Simulation summary

1. In1 Sb1 Se2 in R3m, No. 160: DFT-r2SCAN electronic part of the relative permittivity (ε_el) 19.66, lowest optical phonon frequency 48 cm⁻¹, highest zone-centre vibrational frequency including the LO shift 189 cm⁻¹, maximum principal refractive index n_max 4.52, mean Born effective charge Z* of antimony 5.77 e
2. O6 Sm1 Sr2 Ta1 in P21/c, No. 14: DFT-r2SCAN electronic part of the relative permittivity (ε_el) 4.09, lowest zone-center optical phonon frequency 79 cm⁻¹, highest zone-centre vibrational frequency including the LO shift 789 cm⁻¹, average polar-mode frequency ⟨ω⟩ 150 cm⁻¹
3. Hf1 Li1 Rb1 Te3 in Cmcm, No. 63: DFT-r2SCAN electronic part of the relative permittivity (ε_el) 8.54, lowest optical phonon frequency 28 cm⁻¹, highest zone-centre vibrational frequency including the LO shift 389 cm⁻¹, maximum principal refractive index n_max 3.35, maximum principal value of the hafnium Born effective charge tensor 8.50 e
4. O4 Se1 Si1 Y2 in Pbcm, No. 57: DFT-HSE06 electronic part of the relative permittivity (ε_el) 4.58, lowest zone-center optical phonon frequency 60 cm⁻¹, highest zone-centre vibrational frequency including the LO shift 1009 cm⁻¹
5. NaVO3 in P21/m: DFT-r2SCAN electronic part of the relative permittivity (ε_el) 3.13, lowest zone-center optical phonon frequency 54 cm⁻¹, highest zone-centre vibrational frequency including the LO shift 1028 cm⁻¹, ω_min of the polar optical modes 114 cm⁻¹, static birefringence 1.26
6. Ba1 Br4 K2 in I-42d, No. 122: DFT-r2SCAN electronic part of the relative permittivity (ε_el) 2.99
7. Ag1 S2 Sc1 in Fd-3m, No. 227: DFT-HSE06 electronic part of the relative permittivity (ε_el) 7.14, lowest zone-center optical phonon frequency 27 cm⁻¹, highest zone-centre vibrational frequency including the LO shift 360 cm⁻¹, ν(Ag) for oscillation in unison with its own images 54 cm⁻¹
8. Cu1 La3 S7 Sn1 in P63, No. 173: DFT-r2SCAN electronic part of the relative permittivity (ε_el) 6.79, lowest optical phonon frequency 46 cm⁻¹, highest zone-centre vibrational frequency including the LO shift 395 cm⁻¹, maximum principal refractive index n_max 2.62, mean Born effective charge Z* of tin 3.24 e
9. LiNO3 (lithium nitrate) in R-3c, No. 167: DFT-r2SCAN electronic part of the relative permittivity (ε_el) 2.59
10. O8 Si1 Zr3 in I-42m, No. 121: DFT-r2SCAN electronic part of the relative permittivity (ε_el) 4.62, lowest zone-center optical phonon frequency 131 cm⁻¹, highest zone-centre vibrational frequency including the LO shift 926 cm⁻¹, average polar-mode frequency ⟨ω⟩ 201 cm⁻¹